Simulation summary

Q: What does HSE06 on r²SCAN geometries give for a Ga atom (neighbours O at 1.85 and 1.92 Å; H at 1.69 Å; nearest metal Zn at 3.21 Å; 1.69 Å from the defect) with the most spin in its sphere at an O vacancy holding one H (charge 0; as H on metal; the missing O was bonded to 2 Ga and 1 Zn; nearest metals Zn at 1.7 Å, Ga at 2.1 Å, Ga at 2.5 Å, Ga at 3.0 Å and Ga at 3.2 Å) in amorphous Ga-Zn oxide (Ga:Zn = 2:1) (remark: a learned potential made the glass; it may ionize in a larger cell; this form is never the stable one in HSE06)?
A: The site-projected s spin magnetisation (PAW sphere) is 0.156 electrons, the spin-up minus spin-down p occupancy of the atom's PAW sphere is 0.106 electrons and the local d spin magnetization in the PAW sphere is 0.006 electrons.

Q: What does PBE0-D3(BJ)//ωB97X-D3(BJ) give for the gas-phase dissociative ionization e⁻ + ScH(NEtMe)2 → ScH(NEtMe) + NEtMe⁺ (rearranged) + 2 e⁻ (remark: not checked against measurements)?
A: The thermochemical reaction threshold ΔE(0 K) is 8.94 eV.

Q: What does r²SCAN on HSE06 geometries give for a nickel atom occupying an aluminum lattice site in sapphire (Al2O3) (charge -1, spin 1, about C3 symmetry, nucleus: Al with 6 O at 1.89 to 1.94 Å, 2.62 Å from the atom with the most spin)?
A: The aluminum-27 nuclear quadrupole coupling eQV_zz/h is 1.26 MHz and the Voronoi atomic spin population ρ is -0.002 electrons.

Task: estimate the RPBE result for one extra C atom in CoSi2 (space group Fm-3m, cubic) (having taken the site of one Co, which it pushed off) (remark: not checked against measurements; probably only metastable against splitting into two defects).
Answer: formation energy above that of the most favorable C site, at the Co-rich extreme where the formation energy of a native defect falls to zero 0.25 eV, formation energy above that of the most favorable C site, at the Si-rich extreme where the formation energy of a native defect falls to zero 1.15 eV and formation energy relative to the most stable C site, at the midpoint of the chemical potential range 0.70 eV

Q: What does transition-state theory on r²SCAN+rVV10 with PBEsol's prefactor give for a single Au adatom at a densely packed step edge of Rh(100) (remark: this method missed its lab check on barriers; the program warned about an electronic state; the slab's magnetism may be an artefact)?
A: The step-edge diffusion hop rate per path along the lower side of the step at 25 °C is 650000 s⁻¹, the step-edge diffusion hop rate per path along the lower side of the step at 100 °C is 1.4e+07 s⁻¹, the step-edge diffusion hop rate per path along the lower side of the step at 250 °C is 4.4e+08 s⁻¹ and the step-edge diffusion hop rate per path along the lower side of the step at 400 °C is 3e+09 s⁻¹.

Task: estimate the r²SCAN+rVV10 on rev-vdW-DF2 geometries result for an ordered monolayer of the amine C8H19N (R-NH2 → RNH2*, R = octyl) on unmodified copper (110) (3.72 molecules per nm², 1 per cell) (remark: this kind of calculation missed its lab check; such changes were mostly too negative; a thicker slab binds a little more weakly).
Answer: change in work function after coating (Δφ) -2.11 eV

Task: estimate the binary-encounter-Bethe (BEB) theory on G0W0 levels//ωB97X-D3(BJ) result for gaseous Ru(vtms)(CO)3 (name: tricarbonyl(vinyltrimethylsilane)ruthenium) (remark: not checked against measurements).
Answer: total ionization cross section at an incident electron energy of 8 eV 0.0508 Å², total ionization cross section at an incident electron energy of 10 eV 0.760 Å², total ionization cross section at an incident electron energy of 12 eV 2.23 Å², total ionization cross section at an incident electron energy of 15 eV 5.20 Å², total ionization cross section at an incident electron energy of 20 eV 12.4 Å² and total ionization cross section at an incident electron energy of 30 eV 23.0 Å²

Task: estimate the ωB97X-D3(BJ) result for the metathesis reaction Si(OCH3)4 + AlCl3 → SiCl(OCH3)3 + Al(CH3O)Cl2 in the gas phase.
Answer: ΔS of reaction at 1 bar and 298 K 17.7 J/(mol K) and ΔZPE of reaction -0.2 kJ mol⁻¹

Q: What does r²SCAN ΔSCF give for an O atom (neighbours Zn at 2.12 Å (which has 5 O), In at 2.13 Å (5 O), In at 2.14 Å (5 O), In at 2.21 Å (5 O); 2.67 Å from the defect) at interstitial H (charge -1; as H on metal; nearest metals In at 1.9 Å, In at 1.9 Å, In at 3.2 Å, In at 3.2 Å and In at 3.5 Å) in amorphous In-Zn oxide (In:Zn = 5:1) (remark: not checked against measurements; a learned potential made the glass; usually not the lowest form at this charge; includes a lasting rearrangement of the glass; without the cell's charged background, about 0.2 eV higher per unit of positive charge)?
A: The ΔBE(O 1s) relative to the O mean in the defect-free film is -0.05 eV.

Q: What does transition-state theory on HSE06//r²SCAN+rVV10 with r²SCAN+rVV10's prefactor give for a single Ru adatom on single-layer WSe2 with its in-plane lattice constant expanded by 3% in both directions (remark: the same calculation in r2SCAN+rVV10 missed its lab check on barriers)?
A: The hopping rate per path in the easiest direction at 25 °C is 2.1e-05 s⁻¹, the hopping rate per path in the easiest direction at 100 °C is 0.069 s⁻¹, the hopping rate per path in the easiest direction at 250 °C is 730 s⁻¹ and the hopping rate per path in the easiest direction at 400 °C is 120000 s⁻¹.

Task: estimate the r²SCAN+rVV10 result for a periodically repeated stack of (100)-oriented TiO2 and SiO2 layers on a common anatase lattice (2 and 1 cation planes in turn, stress-free, space group P1) (remark: not checked against measurements).
Answer: effective number of nearest neighbors around Si 4.4, maximum displacement d_max of Si from its ideal site 0.93 angstrom and maximum displacement d_max of O from its ideal site 0.74 angstrom

Q: What does RPBE//rev-vdW-DF2 give for Cl-precovered Ir(111) (7.8 Cl per nm²) with adsorbed COOH (1.03 nm² cell) (remark: the same calculation in rev-vdW-DF2 missed its lab check on clean surfaces; the layer rearranges into a higher form than its reference, and a lower one may exist; the search may have missed a lower arrangement of the layer)?
A: The energy of formation from H2O(g), CH4(g) and H2(g) is 2.79 eV and the adsorption energy difference from the bare surface (positive if weaker) is 0.89 eV.

Task: estimate the ωB97M-V/SMD//B3LYP-D4 result for the intermediate in the aqueous cleavage of the Si-O bond of Si(OSiH3)2(O⁻)-OSiH3 (a cluster model of SiO2 in an alkali) by H3PO4 (3 further explicit waters, etchant at 1 mol/L, associative path; at this point: adduct).
Answer: Si-O Wiberg bond order (bond to the leaving group) 0.64, intrinsic atomic orbital (IAO) charge on the Si center 1.86 e and q_IAO(leaving O) -1.00 e

Q: What does HSE06 on r²SCAN geometries give for AlAs (space group F-43m, cubic) (in hydrostatic tension) (remark: not checked against measurements)?
A: The ideal strength under isotropic triaxial tension (estimated at the strain of the r²SCAN stress peak) is 12.5 GPa.

Task: estimate the r²SCAN molecular dynamics result for the recoil ejection of Si from the surface of 4H-SiC(000-1), with one H on each top C atom (kick along the outward normal to the Si atom, which has 4 Si-C bonds to the surface and lies 1.70 Å below the highest atom, 0.98 nm² cell at 0 K, one trajectory after a recoil of 17.81 eV).
Answer: outward normal displacement of Si at t = 4.98 fs 0.54 angstrom, outward normal displacement of Si at t = 10.49 fs 1.07 angstrom, outward normal displacement of Si at t = 15.54 fs 1.52 angstrom, outward normal displacement of Si at t = 22.23 fs 2.05 angstrom, outward normal displacement of Si at t = 30.23 fs 2.57 angstrom and outward normal displacement of Si at t = 39.55 fs 3.03 angstrom

Q: What does PBEsol on HSE06 geometries give for a vanadium atom occupying a zirconium lattice site in baddeleyite (ZrO2) (charge 0, spin 1/2, about C1 symmetry, nucleus: Zr with 7 O at 2.07 to 2.28 Å, 3.31 Å from the atom with the most spin)?
A: The Voronoi atomic spin population ρ is 0.007 electrons.

Task: estimate the B2GP-PLYP-D3(BJ)//ωB97X-D3(BJ) result for the gas-phase dissociative ionization e⁻ + MnCp(C2Me2)(CO) → Mn(C2Me2)(CO) + Cp⁺ + 2 e⁻ (C2Me2: 2-butyne) (remark: not checked against measurements; a ground state's spin is unsure; spin-contaminated).
Answer: thermochemical reaction threshold ΔE(0 K) 12.00 eV

Q: What does r²SCAN+rVV10 give for the reaction O-H* + WF6 → O-WF5* + HF (first ligand exchange) on hydroxylated ZnO(10-10) (wurtzite) with 3.0 terminal OH, 3.0 bridging OH and 3.0 H2O per square nanometre (1.34 nm² cell) (remark: other bonds change too)?
A: The TS distance between the H and F atoms that become bonded is 0.99 angstrom, the TS distance between the W and O atoms that become bonded is 1.80 angstrom, the R(O-H) in the transition-state geometry, bond broken is 1.47 angstrom, the R(W-F) in the transition-state geometry, bond broken is 2.68 angstrom and the lower bound on ν‡ (imaginary mode, absolute value) is 95 cm⁻¹.

Task: estimate the LAK on r²SCAN geometries result for bulk BP (F-43m) in which C substitutes for 3.12% of the P (N_C = 1.3×10²¹ cm⁻³) (periodic array of neutral dopants, at the undoped r2SCAN lattice, no spin-orbit coupling) (remark: not checked against measurements).
Answer: εv − εF 0.353 eV and Fermi level position below the conduction band minimum 2.112 eV

Q: What does HSE06 on r²SCAN geometries give for a Zn atom (bonded to 5 O; to 4 O without the defect; 3.60 Å from the defect) at an O vacancy holding one H (charge +1; as H on metal; the missing O was bonded to 1 In and 3 Zn; nearest metals Zn at 1.9 Å, Zn at 1.9 Å, In at 2.4 Å, Zn at 2.8 Å and In at 3.0 Å) in amorphous In-Zn oxide (In:Zn = 1:2) (remark: such values missed their lab check; a learned potential made the glass; includes a lasting rearrangement of the glass)?
A: The nuclear quadrupole coupling constant C_Q of ⁶⁷Zn is 17.8 MHz.

Task: estimate the PBE0-D3(BJ)/SMD//B3LYP-D4 result for the aqueous cleavage of the Si-Si bond of SiH(OSiH3)2-SiH3 (a cluster model of silicon's native oxide) by F⁻ with NH4⁺ (3 further explicit waters, etchant at 1 mol/L, its parts already together, associative path) (remark: this method missed its lab check).
Answer: relative Gibbs energy of the pre-reactive complex (25 °C, separated reactants as zero) 27.7 kJ mol⁻¹, Gibbs energy of activation Δ‡G for TS1 measured from the isolated reactants (formation of the Si-F bond, 25 °C) 43.4 kJ mol⁻¹, ΔG(INT1, adduct) at 25 °C relative to separated reactants 30.6 kJ mol⁻¹, Gibbs energy change from the separated reactants to transition state 2 (Si–Si bond scission) at 25 °C 62.1 kJ mol⁻¹, Gibbs energy of the 2nd intermediate with respect to the infinitely separated reactants at 25 °C (bond ruptured, new group attached to the centre) 48.2 kJ mol⁻¹ and free energy of the third transition state (2 hydrogen transfers) relative to the isolated reactants at 25 °C 57.2 kJ mol⁻¹

Q: What does transition-state theory with Eckart tunneling on ωB97M-V//ωB97X-D3(BJ) give for the gas-phase abstraction Rh(C2H4)2(acac) + O → Rh(CH3C(O)CHC(CH2)O)(C2H4)2 + OH (acac: acetylacetonate) (remark: not checked against measurements)?
A: The log10 of the high-pressure-limit rate constant (cm³ molecule⁻¹ s⁻¹) at 100 °C is -14.1, the log10 of the high-pressure-limit rate constant (cm³ molecule⁻¹ s⁻¹) at 200 °C is -13.7, the log10 of the high-pressure-limit rate constant (cm³ molecule⁻¹ s⁻¹) at 300 °C is -13.3 and the log10 of the high-pressure-limit rate constant (cm³ molecule⁻¹ s⁻¹) at 400 °C is -13.0.

Q: What does LAK on r²SCAN geometries give for an O atom (bonded to 1 In, 1 Ga and 2 Zn at 1.85 to 2.30 Å) in amorphous In-Ga-Zn-O (In:Ga:Zn = 1:3:6) (defect-free, quenched sample 7) (remark: such values missed their lab check; a learned potential made the glass)?
A: The C_Q(¹⁷O) is -3.82 MHz.

Task: estimate the r²SCAN ΔSCF on r²SCAN+rVV10 geometries result for an O atom (in C9H22O4V; bonded to H and V; accepting 2 H bonds from O, donating an H bond to O) of the adsorbed product of the step O-H* + VO(OiPr)3 → O-V(OH)(OiPr)3* on OH-terminated α-cristobalite SiO2(101) bearing 4.9 single Si–OH groups per square nanometer (coverage 0.61 per nm²) (remark: not checked against measurements; the product may have lower forms).
Answer: core-level O 1s binding-energy shift (relative to O bonded to V in gaseous VO(OiPr)3) 0.68 eV, initial-state part of the O 1s shift (relative to O bonded to V in gaseous VO(OiPr)3) 0.75 eV and final-state (screening) part of the O 1s shift (relative to O bonded to V in gaseous VO(OiPr)3) -0.07 eV